Calculated properties

At the r2SCAN level, the (10-10) surface of rhombohedral Au3Ca4Rh in R-3m (7.2 Å thick) (remark: doubtful) shows an average DOS within approximately ±0.2 eV of the Fermi level of 0.317 states/eV per atom.
According to r2SCAN, a neutral H interstitial in La2AsTe in R-3m (28-atom cell) has a largest displacement magnitude among host-lattice atoms of 0.154 Å.
According to HSE06, S replacing Se (site 2 of 2) in monoclinic ordered In0.5Al0.5Se in Cc (1/16 substitution) has a theoretical maximum gap around the Fermi energy of 1.180 eV and a theoretical energy gap between occupied and unoccupied states of 1.180 eV.
According to r2SCAN, the (010) surface of orthorhombic Ba2PdSr3 in Immm (11.9 Å thick) has an avg. NN distance rNN of 3.449 Å, a vertical distance between the film's topmost and bottommost nuclei of 9.126 Å and a minimum interatomic distance of 2.950 Å.
At the r2SCAN level, CdZn5S5Te in P3m1 shows a unit cell dimension a of 3.948 Å and a c-axis lattice parameter of 19.48 Å.
According to PET-OMat-S (machine-learned potential), the (010) surface of monoclinic AgInMg2S4 in Cm (8.1 Å thick) has a specific surface energy of 0.41 J m-2.
According to PBEsol, a (001) surface slab of Ag2Co2Cu (thickness ≈ 11 Å, indices referred to the ordered cell, Ni substituted for the outermost Ag) has an average DOS within approximately ±0.2 eV of the Fermi level of 1.064 states/eV per atom, a spin polarization around the Fermi energy of -69.00 % and a largest atomic spin magnetic moment of 1.775 μ_B.
At the r2SCAN level, orthorhombic Co8Ni4TaTi2W in Fmm2 (remark: doubtful) shows a ΔH_mix relative to TiTaCo4Ni2 (Pmm2) and TiWCo4Ni2 (Pmm2) of 0.100 meV/atom.
At the PBEsol level, tetragonal CoNi2 in I41/amd shows a bulk modulus K of 234 GPa.
According to PBEsol, the (001) surface of Rh2Pd13 in P-1 (7.6 Å film) has a vacuum work function of 4.90 eV.
At the vdW-DF2 level, the (001) surface of cubic ReTe2 in Pa-3 (9.8 Å thick) shows an average DOS within approximately ±0.2 eV of the Fermi level of 0.512 states/eV per atom.
According to PET-OMAD-S (machine-learned potential), orthorhombic ordered In0.4Al0.6P0.8As0.2 in Imm2 has a cell volume per atom of 22.7 Å³/atom.
At the r2SCAN+rVV10 level, a neutral O interstitial defect in triclinic ordered SnS1.5Te0.5 in P1 (24-atom supercell, referenced to the pure elements) (remark: doubtful: it includes the strain energy of another functional's geometry) shows a defect formation energy of -1.17 eV.
At the r2SCAN+D3(BJ) level, As replacing Se (site 4 of 5) in trigonal HfPt3Se5Te3 in P3m1 (1/15 substitution) shows an average DOS within approximately ±0.4 eV of the Fermi level of 0.250 states/eV per atom.
According to r2SCAN, the (11-20) surface of rhombohedral Al4PtRu3 in R-3m (8.4 Å thick) has an avg. NN distance rNN of 2.541 Å, a vertical distance between the film's topmost and bottommost nuclei of 6.388 Å and a minimum interatomic distance of 2.509 Å.
According to AM05, a neutral In vacancy (site 2 of 3) in tetragonal In6Pd in P4/mmm (periodic cell with 28 atoms) has an average DOS within approximately ±0.4 eV of the Fermi level of 0.466 states/eV per atom.
At the optPBE-vdW level, the (110) surface of tetragonal Al4RuSc5 in P4/mmm (4.7 Å thick) shows a vacuum work function of 3.66 eV.
At the r2SCAN level, a neutral Pt vacancy (site 3 of 4) in tetragonal InPt9Ti2 in P4/mmm (periodic cell with 24 atoms) shows an average DOS within approximately ±0.4 eV of the Fermi level of 0.431 states/eV per atom.
According to PBEsol, the (110) surface of orthorhombic CoHfNiZr in Amm2 (5.0 Å thick) has an average DOS within approximately ±0.2 eV of the Fermi level of 0.877 states/eV per atom.
At the r2SCAN level, hexagonal CaLaMg6 in P-6m2 shows a unit cell dimension a of 6.931 Å and a c-axis lattice parameter of 5.262 Å.
According to PBEsol, Ge substituting for As in CsMg4P2As in P4/mmm (1 in 4) has a theoretical maximum gap around the Fermi energy of 0.951 eV and a theoretical energy gap between occupied and unoccupied states of 0.000 eV.
At the LDA level, the (100) surface of ScRu2P2 in I4/mmm (7.9 Å film) shows an average DOS within approximately ±0.2 eV of the Fermi level of 0.528 states/eV per atom.
According to PBEsol, the (010) surface of Ag2TlAsS4 in I222 (10.1 Å film) has an ionization potential of 5.16 eV.
According to r2SCAN, a (001) film of Ti2Rh3 (about 8 Å thick) has a theoretical band gap of 0.00 eV.
According to PBEsol+DMFT, a neutral Cu interstitial defect in trigonal F2MnO6S2 in P-3 (periodic cell with 33 atoms) has a largest long-lived d-shell local moment in the paramagnetic state of 4.885 μ_B and a largest instantaneous d-shell magnetic moment of 4.896 μ_B.
According to rev-vdW-DF2, hexagonal CoIn2Zr6 in P-62m has an average DOS within approximately ±0.4 eV of the Fermi level of 1.174 states/eV per atom.
According to HSE06, a neutral O interstitial defect in monoclinic I4K2NaTl in P2/m (periodic cell with 32 atoms) has a theoretical maximum gap around the Fermi energy of 3.333 eV and a theoretical energy gap between occupied and unoccupied states of 3.333 eV.
According to BEEF-vdW, the (11-20) surface of trigonal F6LiPdRb in P312 (10.5 Å thick) has an electron affinity of 7.33 eV.
At the r2SCAN+SOC level, a neutral Nb-on-Hf antisite in Hf2TiNbSi8 in C222 (36-atom cell) shows an average DOS within approximately ±0.4 eV of the Fermi level of 0.242 states/eV per atom.
At the HSE06+D3(BJ) level, I replacing S in 2H-S2Ta (1/16 substitution) (remark: doubtful: it includes the strain energy of another functional's geometry) shows a substitution energy of 0.10 eV.
At the LDA level, the (001) surface of orthorhombic Cr4Ni in Fmmm (9.9 Å thick) shows a theoretical band gap of 0.00 eV.
At the PBEsol level, the (010) surface of Mo2Si3Ge in Amm2 (9.1 Å film) shows a theoretical band gap of 0.00 eV.